According to DFT-LDA, ordered Mg0.75Zn0.25O (C2/c, #15) has a computed band gap of 3.52 eV. At the DFT-LDA level, MnFe2Ni (P4/mmm) (-2% uniaxial strain along [001]) (remark: doubtful) shows an a of 2.424 angstrom, a unit-cell parameter c of 6.757 angstrom, a density of 9.427 g/cc, an avg. NN distance r_NN of 2.390 angstrom, a d_min(Mn–first shell) of 2.379 angstrom and a longest Mn bond length in the first coordination shell of 2.424 angstrom. At the r2SCAN meta-GGA level, MnZn (Pm-3m, #221) (biaxial ε_∥ = -1%, (110) plane) shows a net magnetic moment μ of 1.90 Bohr magnetons per atom. At the PW91 level, TaN (P63/mmc) shows a N(E) within ~0.2 eV of E_F of 0.170 states/eV per atom and an average Fermi velocity of 4.069 10⁵ m/s.